Computed values

When the (110) surface of HfAu2Zn (Fm-3m) (4.6 Å film) is calculated with r2SCAN, the work function is 4.40 eV.
When half-Heusler BiPdYb (110) (7.0 Å film) is calculated with PBEsol, the work function is 3.83 eV.
When MgRh4Sb2Y (11-20) (R-3m) (11.1 Å film) is calculated with LDA, the work function is 3.94 eV.
When Ir4MgSc5 (110) (P4/mmm) (4.4 Å film) is calculated with PBEsol, the work function is 3.66 eV.
We ran optB88-vdW on CuSr (11-20) (R-3m) (8.5 Å film) and found that its work function is 2.91 eV.
We ran HSE06 on Ag7Au2Ga2 (110) (C2/m) (9.3 Å film) and found that its work function is 4.41 eV.
When NNi6Pd2 (111) (Fm-3m) (12.7 Å film) is calculated with HSE06, the work function is 5.15 eV.
When the (001) surface of HoTiGe (P4/nmm) (7.6 Å film) is calculated with PBEsol, the work function is 2.81 eV.
We ran PBEsol on a (001) film of Ni2Al5 (about 10 Å thick) and found that its work function is 4.48 eV.
We ran r2SCAN on CaGa5Sc4 (110) (P4/mmm) (7.1 Å film) and found that its work function is 3.86 eV.
We ran WC on Ba4Ga (101) (I4/m) (11.6 Å film) and found that its work function is 2.25 eV.
We ran HSE03 on BaPt2Sb2 (110) (C2/m) (19.1 Å film) and found that its work function is 3.84 eV.
We ran HSE06 on AuNiSb (110) (F-43m) (6.4 Å film) and found that its work function is 4.73 eV.
When a slab model of the (11-20) surface of C2TaW (about 7 Å thick, with Ti for the outermost Ta) is calculated with HSE06 (remark: doubtful), the work function is 4.22 eV.
When a (10-11) film of Co5Te6 (about 11 Å thick) is calculated with r2SCAN, the work function is 4.58 eV.
We ran r2SCAN+SOC on the (001) surface of Mg5In2Sn2 (C2/m) (6.2 Å film) and found that its work function is 3.92 eV.